aqueous species Y(OH)2(H2O)5⁺, capped octahedral, singlet
functional: B3LYP-D4/C-PCM with 12 explicit outer waters
average yttrium–hydroxide bond distance: 2.253 Å
Y–water bond distance (avg.): 2.421 Å
average number of H-bonds donated to outer-shell waters: 10.5
average number of H-bonds accepted from outer-shell waters: 5.5